compound  symmetry  theory  spin polarization of the current (negative for minority spin) [%]  smallest principal plasma frequency [eV]  intraband plasma frequency maximised over crystal directions [eV]  ρλ product [10⁻¹⁶ Ω m²]  (ρλ)_min (best transport axis) [10⁻¹⁶ Ω m²]  worst-axis ρλ product [10⁻¹⁶ Ω m²]
monoclinic S2Ta  C2/m, monoclinic  DFT-r2SCAN  0.0  1.29  3.81  30.6  15.4  85.2
CuTiTe2  P3m1  DFT-r2SCAN  87  0.25  0.51  483.3  392.7  897.1